At the ωB97M-V/SMD//B3LYP-D4 level, the aqueous cleavage of the Si-F bond of Si(OH)2F-F by water (helped by HF) (3 further explicit waters, etchant at 1 mol/L, associative path) (remark: this method missed its lab check) shows an E_elec(RC) rel. to isolated reactants of -42.4 kJ/mol, an electronic energy of TS1 (Si–O bond formation and H transfer) relative to the separated reactants of -27.5 kJ/mol, a ΔE_elec of the intermediate (adduct) vs. separated reactants of -44.3 kJ/mol, a relative electronic energy of TS2 (Si–F scission with 4 H transfers, separated reactants = 0) of 3.7 kJ/mol and an electronic energy change from the isolated reactants to the product complex of -21.2 kJ/mol. According to RPBE//rev-vdW-DF2, CH3CH/δ-Ni2Si(100) (Ni-terminated, axes b < a < c) (remark: the same calculation in rev-vdW-DF2 missed its lab check) has a formation energy with CH4(g) and H2(g) as reference states of 2.23 eV.